First-principles data

Calculations on Y5ScNi2Zn4 (C2/m, no. 12) (+3% biaxial strain parallel to (001), zero out-of-plane strain) with r2SCAN+rVV10+SOC yield a density of states within about 0.4 eV of the Fermi level of 0.670 states/eV per atom. Calculations on ZnNiO2 (R3m) (spins 90° spiral) with WC yield a density of states within about 0.4 eV of the Fermi level of 0.707 states/eV per atom, a largest spin moment on one atom of 1.281 μB and an energy relative to the parallel start of 99.73 meV per Ni atom. Calculations on ordered Hf0.5Zr0.5Sb0.5As0.5 (P-6m2, no. 187) with hybrid DFT (HSE06) yield a density of states within about 0.4 eV of the Fermi level of 0.230 states/eV per atom. Calculations on Pd8CuAuIn6 (I4/mmm, no. 139) with GAM yield a density of states within about 0.4 eV of the Fermi level of 0.341 states/eV per atom. Calculations on Ti8FeCo3In4 (P1, no. 1) with DFT (r2SCAN) yield a density of states within about 0.4 eV of the Fermi level of 0.806 states/eV per atom. Calculations on Sc3S4 (I-43d, no. 220) with DFT (LDA) yield a density of states within about 0.4 eV of the Fermi level of 0.632 states/eV per atom. Calculations on ordered PbGe0.25Si1.75 (P3m1, no. 156) with LAK (remark: doubtful: the cell's symmetry or starting geometry may have kept it from a lower structure) yield a density of states within about 0.4 eV of the Fermi level of 0.385 states/eV per atom. With hybrid DFT (HSE06), we obtain for Y3Co3Ge (Cmcm, no. 63) (remark: doubtful: it relaxed to a cell whose proportions differ from the given one's by over 8%) a density of states within about 0.4 eV of the Fermi level of 0.579 states/eV per atom. With LDA+SOC, we obtain for Ag2Sb2MnS6 (C2/m, no. 12) a density of states within about 0.4 eV of the Fermi level of 0.402 states/eV per atom, a largest spin moment on one atom of 3.740 μB and a largest orbital moment on one atom, in size of 0.005 μB. With BEEF-vdW, we obtain for Cr3Te4 (R-3) a density of states within about 0.4 eV of the Fermi level of 0.640 states/eV per atom. Calculations on MnAl2Ga (P6_3/mmc, no. 194) (uudd state) with DFT (r2SCAN) yield a density of states within about 0.4 eV of the Fermi level of 0.464 states/eV per atom and a largest spin moment on one atom of 2.253 μB. With hybrid DFT (HSE06), we obtain for Hf3Zr6Ti3Fe2Se4 (P31m) (at 1.5 GPa) a density of states within about 0.4 eV of the Fermi level of 0.472 states/eV per atom. With DFT (PBEsol), we obtain for Ag2FeCuSb2O8 (P-4) (remark: doubtful) a density of states within about 0.4 eV of the Fermi level of 0.272 states/eV per atom and a spin polarisation near the Fermi level of -41.05 %. With N12, we obtain for VO (R-3m, no. 166) (initially R-3m) a density of states within about 0.4 eV of the Fermi level of 0.704 states/eV per atom. Calculations on ordered PtSe1.2Te0.8 (P-3m1, no. 164) with EV93 yield a density of states within about 0.4 eV of the Fermi level of 0.352 states/eV per atom. With mTASK, we obtain for MgLu2B6 (P6/mmm, no. 191) (P6/mmm configuration, 67% heteroatomic pairs) a density of states within about 0.4 eV of the Fermi level of 0.194 states/eV per atom.